First-principles data

Sn3Ge8Pb (P3m1, #156), (11-20) in-plane biaxial strain of -0.75% | MACE-MPA-0 (machine-learned potential) | E_strain 0.967 meV/atom | avg. in-plane stress (+ = tension) -0.755 GPa
Ba2HfS4 (I4/mmm), -0.75% biaxial strain in the (001) plane | r2SCAN | E_strain 1.382 meV/atom | avg. in-plane stress (+ = tension) -1.088 GPa
Ta2O5 (Cmmm), +2.4% biaxial strain in the (100) plane | vdW-DF-cx | E_strain 23.07 meV/atom | avg. in-plane stress (+ = tension) 10.84 GPa
RaAlInTe4 (I222, #23), uniaxial [100] strain of -2.4% | r2SCAN | E_strain 3.317 meV/atom | σ (uniaxial, tension positive) -1.123 GPa